First-principles data

| compound | symmetry | case | method | remark | result |
|---|---|---|---|---|---|
| Ge (germanium) | - | B-vacancy complex (V_Ge–B_Ge), at the measured lattice, charge 0, spin 1/2, about Cs symmetry, nucleus: Ge with 4 Ge at 2.45 to 2.48 Å, 5.95 Å from the atom with the most spin, mean of 2 alike | r²SCAN on HSE06 geometries | sensitive to the k-mesh | net spin on the atom (in its Voronoi cell) 0.027 electrons |
| the reaction SiH2* → SiH* + H* on Ni-terminated δ-Ni2Si(100) (axes b < a < c) | - | - | harmonic transition-state theory on optB88-vdW//rev-vdW-DF2 | the same calculation in rev-vdW-DF2 missed its lab check on barriers; the surface itself rearranges | log10 of the forward rate constant in s⁻¹ (200 °C) 9.9; log10 of the forward rate constant in s⁻¹ (300 °C) 10.5; log10 of the forward rate constant in s⁻¹ (400 °C) 10.9; log10 of the backward rate constant in s⁻¹ (300 °C, per site at unit coverages) 10.7 |
| gas-phase reaction Al(OiPr)3 → AlH(OiPr)2 + Me2CO | - | - | r²SCAN-D4//PBE0-D3(BJ) | not checked against measurements | reaction enthalpy at 298 K 179.0 kJ/mol |
| amorphous InGaZnO4 (cooled at 270 K/ps) | - | Zn atom (bonded to 5 O; 2.50 Å from the defect) at interstitial H (charge -1; as H on metal; nearest metals In at 1.8 Å, Zn at 2.0 Å, Zn at 2.5 Å, Ga at 3.2 Å and Zn at 3.2 Å) | r²SCAN | such values missed their lab check; a learned potential made the glass; usually not the lowest form at this charge; includes a lasting rearrangement of the glass | quadrupole coupling C_Q of ⁶⁷Zn 23.0 MHz; field-gradient asymmetry η 0.68 |
| PtAl2 (platinum dialuminide) | Fm-3m | O interstitial defect, most stable position, O coordination: 2 Al + 1 Pt, O precursor: H2O, by-product: H2 | PBEsol on rescaled r²SCAN geometries | not checked against measurements; a lower, broken-up form of the interstitial isn't counted | solution energy (without zero-point energy) 1.09 eV; solution energy (with zero-point energy from r2SCAN) 0.87 eV |
| gas-phase dissociation SiMe2(OH) → SiMe(OH) + CH3 | - | - | ωB97M-V//ωB97X-D3(BJ) | not checked against measurements | bond dissociation energy at 0 K 2.10 eV |
| reaction Pt(CH3)2(cod)* → Pt(cyclo[CH2CH2CHCHCH2CHCHCH])(CH3)2* + H* on Si-terminated PtSi(011) (axes b < a < c) | - | cod: 1,5-cyclooctadiene | optB88-vdW//rev-vdW-DF2 | the same calculation in rev-vdW-DF2 missed its lab check; it probably has a faster way to split | activation barrier from the adsorbed reactant 1.43 eV; energy of the transition state relative to the gas-phase reactant -0.70 eV |
| gas-phase dissociative ionization e⁻ + MoCp2(OH)2 → MoCp2(OH)⁺ + OH + 2 e⁻ | - | - | ωB97M-V//ωB97X-D3(BJ) | not checked against measurements | thermochemical threshold energy at 0 K 8.49 eV |
| Ti (titanium) | P63/mmc | four-layer cubic inclusion on (0001), for the pair of bounding faces | r²SCAN | not checked against measurements | fault energy 653 mJ/m²; fault energy before relaxation 670 mJ/m² |
| one Ta atom on free-standing monolayer 1T-HfSe2 with two Se vacancies, one in each face and as close as they can be | - | at the transition state for passing through | r²SCAN+rVV10 | the spin state depends on the k-mesh | Hirshfeld moment of Ta 0.55 μB; net spin moment 1 μB |
| surface formed by adsorbing HF on bare MgO(100) at an areal density of 2.8 nm⁻² | - | surface unit cell of 1.41 nm² | r²SCAN+rVV10 | a rebuilt layer, which a real surface needn't reach | mean Bader charge before the modification (surface O bonded to 1 H of the added atoms) -1.74 e; mean Bader charge after the modification (surface O bonded to 1 H of the added atoms) -1.54 e; mean length of the intact back bonds to Mg before the modification (surface O bonded to 1 H of the added atoms) 2.104 Å; mean length of the intact back bonds to Mg after the modification (surface O bonded to 1 H of the added atoms) 2.152 Å |
| the gas-phase dissociation PMe → P + CH3 | - | - | r²SCAN-D4//ωB97X-D3(BJ) | not checked against measurements | bond dissociation energy at 0 K 2.68 eV |
| otherwise hydrogen-terminated Si(001) 2x1 surface | - | reaction SbH3(g) → SbH2* + H* (dissociative adsorption) at the two atoms of one dimer (bare Si and bare Si), surface cell area 2.36 nm² | transition-state theory on HSE06-D3(BJ)//r²SCAN+rVV10 with a ωB97M-V cluster correction | r2SCAN+rVV10 missed its lab check on barriers | log10 of the rate constant of crossing the barrier in s⁻¹ (from the adsorbed state, 800 °C) 10.3; log10 of the rate constant of crossing the barrier in s⁻¹ (from the adsorbed state, 1000 °C) 10.7 |
| interstitial O in amorphous In-Ga-Zn-O with an In:Ga:Zn atomic ratio of 1:4:1 | - | charge -1, with O bonded to In at 2.17 Å, In at 2.28 Å | r²SCAN | a learned potential made the glass | Bader charge of that O -0.86 e |
| [Cd(SO4)(H2O)5] (solvent: water) | - | octahedral, singlet, ligand bound by 1 sulfuryl O; ligand, in any protonation state: sulfate | B3LYP-D4/C-PCM with no outer waters | - | O-H bond length of the most positive H 0.971 Å; zero-point energy 362.6 kJ/mol; coordination number of Cd 6 |
| the reaction TaCp2* → Ta(Cp)* + (Cp)* on Si-terminated TaSi2(10-12) | - | - | harmonic transition-state theory on rev-vdW-DF2 | this method missed its lab check on barriers; the surface itself rearranges; the barrier may be far too high, as the path may not begin at the reactant's lowest pose | log10 of the forward rate constant in s⁻¹ (200 °C) 9.0; log10 of the forward rate constant in s⁻¹ (300 °C) 9.7; log10 of the forward rate constant in s⁻¹ (400 °C) 10.2; log10 of the backward rate constant in s⁻¹ (300 °C, per site at unit coverages) -0.5 |
| Sc-doped, O-deficient tetragonal HfO2 (P42/nmc) with Sc on 12.5% of cation sites and compensating vacancies on 3.12% of O sites | - | relaxed lattice parameters and positions (zero stress), one Hf28Sc4O62 SQS, no configurational averaging | r²SCAN | the same calculation in r2SCAN+rVV10 missed its lab check; the tetragonal cell is distorted, and is tetragonal only on average | energy relative to the polar Pca21 phase 15.5 meV per formula unit |
| IrO(MeCp) adsorbed on Ir(211) | - | - | rev-vdW-DF2 | - | net Bader charge on the adsorbate -0.33 e; work function change on adsorption (one adsorbate per 1.09 nm²) -1.06 eV; highest harmonic wavenumber of the adsorbate 3112 cm-1 |
| a-SiBCN containing 8 at.% H (Si28B24N54C8H10 cell) | - | one Ne atom, lowest-energy interstitial site of one cell, centre 3 Å from the nearest pristine host atom, shortest contact with the host Ne···H 3.00 Å, static configuration | r²SCAN+rVV10 | the glass is a bond-switching model | harmonic wavenumber of the guest with the glass held still (highest mode) 70 cm-1; harmonic wavenumber of the guest with the glass held still (2nd highest mode) 30 cm-1 |
| O3 adsorbed on amine-functionalized monoclinic HfO2(001) with bridging NH2 and bridging OH at 3.8 and 3.8 per nm², respectively | - | coverage 0.95 per nm², reacted: split into O2H (with H from the surface, on Hf) and NOH2 (with NH2 from the surface, unbound), 1 O-O bond opened | ωB97M-V//r²SCAN+rVV10 | not checked against measurements; the surface is metastable, as it has a lower form; other products may be lower | reactive adsorption energy from the gas (negative if exothermic) -1.13 eV |
| an isolated pair of neutral Tc and Tl atoms | - | lowest electronic state found, head-on collision, by centre-of-mass energy | scalar-relativistic CCSD(T) | not checked against measurements | distance of closest approach (at 300 eV) 0.989 Å |
| Rh5Sr2B4 | Fmmm | r2SCAN-relaxed structure, a < b < c | GGA-PBEsol | - | product ρλ of resistivity and mean free path (constant mean free path, along a) 17.6 ×10⁻¹⁶ Ω m²; product ρλ of resistivity and mean free path (constant mean free path, along b) 20.3 ×10⁻¹⁶ Ω m²; product ρλ of resistivity and mean free path (constant mean free path, along c) 19.9 ×10⁻¹⁶ Ω m²; product ρλ of resistivity and mean free path (constant mean free path, from the conductivity's mean over directions) 19.2 ×10⁻¹⁶ Ω m² |
| La replacing Hf in the TiN(001) / a-HfO2 / TiN(001) stack with 5.2 O atoms per nm² in excess | - | interface #1, 2.9 Å from the electrode's outermost atomic layer, first shell of 1 N and 7 O, 8.6×10¹³/cm² | r²SCAN | one site in one model; includes a wider rearrangement of the stack; not checked against measurements | formation energy at the electrode's Fermi level (against double hcp La and hcp Hf) -0.10 eV |
| bare W(110) | - | (cyclopentadienyl)tris(dimethylamido)hafnium adsorbed on a full inhibitor layer of acetic acid (bound by AcOH → C2H3O2* + ½ H2; 7.4 per nm²), 1.48 nm² cell | transition-state theory on optB88-vdW//r²SCAN+rVV10 | not checked against measurements; with estimated vibrations | log10 of the rate constant of molecular desorption in s⁻¹ (150 °C) 11.1; log10 of the rate constant of molecular desorption in s⁻¹ (250 °C) 12.6 |
| gaseous PH2(OtBu) | - | name: (tert-butoxy)phosphine | B2GP-PLYP-D3(BJ)//ωB97X-D3(BJ) | not checked against measurements | vertical ionization energy 9.38 eV; adiabatic ionization energy 8.26 eV |
| LaAl2 | Fd-3m | Al on the La site | RPBE + dilute-defect thermodynamics with r²SCAN vibrations | not checked against measurements | log10 of the equilibrium concentration per lattice site at 400 °C (stoichiometric crystal) -10.8; log10 of the equilibrium concentration per lattice site at 400 °C (0.2 at.% excess Al) -2.7; log10 of the equilibrium concentration per lattice site at 400 °C (0.2 at.% excess La) -20.5 |
| gas-phase reaction cyclo[C(CH3)CH2CH2CH2CH] → cyclo[C(CH3)CHCH2CH2CH] + H | - | - | ωB97M-V//PBE0-D3(BJ) | not checked against measurements | reaction enthalpy at 298 K 354.3 kJ/mol |
| Hf-substituted perovskite SrTiO3 (7 Hf on Ti sites per 8 formula units) | - | single stress-free SQS, space group P-1, pseudocubic axes a ≤ b ≤ c, single-domain response at 0 K and constant strain | GGA-PBEsol | the same calculation in r2SCAN+rVV10 missed its lab check; omits the quantum motion that keeps real SrTiO3 non-polar | lowest principal static permittivity 44.9; middle principal static permittivity 46.8; highest principal static permittivity 58.7 |
| gas-phase reaction Rh(C2H4)2(acac) → Rh(C2H4)2 + acac | - | acac: acetylacetonate | ωB97M-V//PBE0-D3(BJ) | not checked against measurements; unsure, as CCSD(T) disagrees | reaction enthalpy at 298 K 351.1 kJ/mol |
| the reaction SiIOC(CH3)(CHC(CH3)(O))* → SiOC(CH3)(CHC(CH3)(O))* + I* on Ni/Si-terminated NiSi(111) | - | - | RPBE//rev-vdW-DF2 | - | activation barrier from the adsorbed reactant 0.51 eV |
| reaction 5 Al(C2H5)3(g) + TiI4(g) → TiAl(s) + 4 Al(C2H5)2I(g) + 7/2 C2H4(g) + 7/2 C2H6(g) | - | - | optB88-vdW//rev-vdW-DF2 | this method missed its lab check, putting depositions too far uphill | electronic reaction energy -0.01 eV; reaction free energy with each gas at 1 bar (200 °C) -3.22 eV; reaction free energy with each gas at 1 bar (300 °C) -3.86 eV; reaction free energy with each gas at 1 bar (400 °C) -4.48 eV |
| Cu6Sr2P5 | I4/mmm | structure optimized with r2SCAN | LAK + Boltzmann transport with a constant mean free path | the same calculation in r2SCAN missed its lab check | apparent carrier density from the size of the mean Hall coefficient at 295 K 0.417 ×10²² cm⁻³; Hall mobility at 295 K per nm of mean free path 4.44 cm²/(V s) |